According to optB88-vdW on rev-vdW-DF2 geometries, an ordered monolayer of the carboxylic acid C8H8O2 (R-COOH → RCOO* + H*, R = benzyl, H* on a surface anion) on clean GaN(10-10) (grafting density 4.06 molecules/nm², 2 per simulation cell) (remark: not checked against measurements) has a reaction energy per molecule (from the uncoated surface and the gas, negative if favourable) of -3.79 eV.